Computed values

Calculations on a (0 0 1) slab of stannite Ag2ZnSnS4 with band alignment (HSE06, as a correction to r2SCAN+rVV10) yield a limiting barrier from GaAs by HSE06 of -0.35 eV, a barrier for holes from GaAs by HSE06 at the most stable face of 0.25 eV and a barrier for electrons from GaAs by HSE06 at the most stable face of -0.35 eV.
Calculations on a (1 1 0) slab of tetragonal AgCd2AlTe4 [I-42m] with band alignment (HSE06, as a correction to r2SCAN+rVV10) yield a limiting barrier from GaAs by HSE06 of -0.07 eV, a barrier for holes from GaAs by HSE06 at the most stable face of 0.45 eV and a barrier for electrons from GaAs by HSE06 at the most stable face of -0.07 eV.
Calculations on a (0 0 1) slab of tetragonal Ba2CaTi3O9 [P4/mmm] with band alignment (HSE06, as a correction to r2SCAN+rVV10) (remark: from the mean of two faces 3.3 eV apart; about 0.5 eV more on a face of like energy; the crystal distorts in a learned potential) yield a limiting barrier from GaAs by HSE06 of -0.09 eV.
Calculations on the (121) surface of TmCrO3 [Pnma] with band alignment (HSE06, as a correction to r2SCAN+U+rVV10) yield a limiting barrier from GaAs by HSE06 of 1.40 eV.
With band alignment (HSE06, as a correction to r2SCAN+rVV10), we obtain for the (10-14) surface of KTbS2 [R-3m] (remark: 4f levels left out) a limiting barrier from GaAs by HSE06 of 0.14 eV, a barrier for holes from GaAs by HSE06 at the most stable face of 0.14 eV and a barrier for electrons from GaAs by HSE06 at the most stable face of 1.59 eV.